With DFT (PBEsol), we obtain for La3RuZn2 (P4/mmm, tetragonal) (under biaxial strain of -2.4% in the (001) plane) a mean density of states in a window of roughly ±0.2 eV centred on E_F of 0.974 states/eV per atom, a strain energy E_s of 3.968 meV atom⁻¹ and a mean in-plane normal stress in the tension-positive convention of -1.201 GPa. With DFT (PBEsol), we obtain for CuAg (P-6m2) (on the lattice of PtAg) a mean density of states in a window of roughly ±0.2 eV centred on E_F of 0.318 states/eV per atom and a mean Fermi velocity ⟨v_F⟩ of 11.39 10⁵ m/s.